Calculated properties

At the DFT (LDA) level, a neutral Hf monovacancy in HfZrTaSi₆ [P2, No. 3] (36-atom supercell, referenced to the pure elements) (remark: doubtful: it includes the strain energy of another functional's geometry) shows a formation energy of 4.7 eV.
According to hybrid DFT (HSE06), Sr₂Zn₆In [P3̄m1, No. 164] has a volume of 22 Å³/atom.
At the DFT (LDA) level, the BVO(010) surface [Pbcn, No. 60] (11.9 Å thick) (remark: doubtful: it includes the strain energy of another functional's geometry) shows a surface energy of 0.5 J/m2.
According to rSCAN, a neutral O monovacancy (site 1 of 3) in ordered Mg₀.₇₅Zn₀.₂₅O [Imm2, No. 44] (32 atoms/cell) has a calculated widest gap near the Fermi level of 2.408 eV and a calculated gap between filled and empty levels of 2.408 eV.
At the DFT-PBEsol level, the Co₅Pt₄Ni₄(110) surface [I4/m, No. 87] (13.0 Å thick) shows a calculated band gap of 0.0 eV.
According to SG4, Ta₆GeSe₁₁ [P6̄2m, No. 189] (close dopant pair) (remark: doubtful: it includes the strain energy of another functional's geometry) has an interaction energy of the pair (negative for attraction) of -0.460 eV.
At the DFT (LDA) level, the (001) surface of Sn2HgBi2 [P-1] (5.7 Å film) shows a surface energy of 0.7 J/m2.
According to HSE06+D3, Sb₂AsSe₂ [C2/m, No. 12] has a volume of 26 Å³/atom.
According to TM, the MoAl₄(100) surface [I4/m, No. 87] (13.1 Å thick) has a density of states within about 0.2 eV of the Fermi level of 0.508 states/eV per atom.
At the GAM level, Te substituting for P in rock-salt InP [Fm-3m] (1 in 27) shows a substitution energy of -0.6 eV.
At the DFT-PBEsol level, the K₂MgSnTe₄(100) surface [I4̄2m, No. 121] (12.8 Å thick) shows a surface energy of 0.2 J/m2.
According to DFT-PBEsol, Li₂TlCl₃ [Immm, No. 71] has a calculated band gap of 3.5 eV.